DFT results

- K atom inserted into amorphous Y₂Si₂O₇, q = +1, cell-to-cell mean: r2SCAN+rVV10 on r2SCAN geometries (remark: not checked against measurements; a learned potential made the glass; a lower path may be missing) effective migration barrier over 10 Å, measured from the lowest site 3.56 eV
- an extra Ni atom in amorphous silicon oxycarbide with 9% C and no H, charge 0, mean over cells: r2SCAN meta-GGA (remark: not checked against measurements; the glass is a bond-switching model) effective migration barrier over 10 Å, measured from the lowest site 2.21 eV
- Ge atom inserted into amorphous In₂O₃, q = +4, cell-to-cell mean: r2SCAN meta-GGA (remark: not checked against measurements; a learned potential made the glass; a lower path may be missing) effective migration barrier over 10 Å, measured from the lowest site 3.09 eV
- single Al impurity atom in a borosilicate glass of composition four B to 15 Si, q = +1, cell-to-cell mean: r2SCAN+rVV10 on r2SCAN geometries (remark: not checked against measurements; the glass is a bond-switching model) effective migration barrier over 10 Å, measured from the lowest site 2.37 eV
- extra Pb atom in organosilicate glass (SiCOH) whose bridges are one-quarter CH₂, q = 0, cell-to-cell mean: PBEsol on r2SCAN geometries (remark: not checked against measurements; the glass is a bond-switching model; a lower path may be missing) effective migration barrier over 10 Å, measured from the lowest site 1.77 eV
- Co atom inserted into amorphous As₂Se₃, q = 0, cell-to-cell mean: DD-PBE0 on r2SCAN geometries (remark: not checked against measurements; a learned potential made the glass; an electronic state is unsure; the guest binds to a flaw of the glass in some cells; a lower path may be missing) effective migration barrier over 10 Å, measured from the lowest site 1.45 eV
- Na atom inserted into amorphous HfSiO₄, q = +1, cell-to-cell mean: r2SCAN+rVV10 on r2SCAN geometries (remark: not checked against measurements; a learned potential made the glass; a lower path may be missing) effective migration barrier over 10 Å, measured from the lowest site 1.55 eV
- Mn atom inserted into amorphous HfO₂, q = +2, cell-to-cell mean: r2SCAN meta-GGA (remark: not checked against measurements; a learned potential made the glass) effective migration barrier over 10 Å, measured from the lowest site 3.02 eV
- interstitial Bi solute atom in hydrogen-containing amorphous silicon nitride (SiN:H, 20% H), q = 0, cell-to-cell mean: r2SCAN+rVV10 on r2SCAN geometries (remark: not checked against measurements; the glass is a bond-switching model; a lower path may be missing; charge or spin leaves the guest in some cells; an electronic state is unsure) effective migration barrier over 10 Å, measured from the lowest site 4.28 eV
- one excess Ca atom in hydrogenated a-Si with 10% H, q = +2, cell-to-cell mean: PBEsol on r2SCAN geometries (remark: not checked against measurements; a learned potential made the glass; a saddle is unconfirmed; a lower path may be missing) effective migration barrier over 10 Å, measured from the lowest site 1.88 eV
- Ni atom inserted into amorphous Y₂Si₂O₇, q = +1, cell-to-cell mean: PBEsol on r2SCAN geometries (remark: not checked against measurements; a learned potential made the glass) effective migration barrier over 10 Å, measured from the lowest site 1.36 eV
- Co atom inserted into amorphous TeO₂, q = +2, cell-to-cell mean: DD-PBE0 on r2SCAN geometries (remark: not checked against measurements; a learned potential made the glass) effective migration barrier over 10 Å, measured from the lowest site 1.60 eV
- interstitial Pd atom in amorphous hydrogenated silicon carbonitride, a-SiCN:H, containing 39 at.% H, q = 0, cell-to-cell mean: HSE06 on r2SCAN geometries (remark: not checked against measurements; the glass is a bond-switching model) effective migration barrier over 10 Å, measured from the lowest site 1.50 eV
- La atom inserted into amorphous Y₂Si₂O₇, q = +3, cell-to-cell mean: HSE06 on r2SCAN geometries (remark: not checked against measurements; a learned potential made the glass; a lower path may be missing) effective migration barrier over 10 Å, measured from the lowest site 3.95 eV
- Rh atom inserted into amorphous Na₂Si₂O₅, q = +1, cell-to-cell mean: PBEsol on r2SCAN geometries (remark: not checked against measurements; a learned potential made the glass) effective migration barrier over 10 Å, measured from the lowest site 2.43 eV